First-principles data

At the r2SCAN + SOC level, TaNi3 in Pmmn (r2SCAN structure, axes a < c < b) shows a ballistic conductance per area (across the (111) plane) of 0.517 ×10¹⁵ S/m².

At the r2SCAN + SOC level, rock-salt ZrP (remark: not checked against measurements) shows a ballistic conductance per area (across the (001) plane) of 0.697 ×10¹⁵ S/m², a ballistic conductance per area (across the (110) plane) of 0.793 ×10¹⁵ S/m², a ballistic conductance per area (across the (111) plane) of 0.835 ×10¹⁵ S/m² and a ballistic conductance per area (mean over all planes) of 0.788 ×10¹⁵ S/m².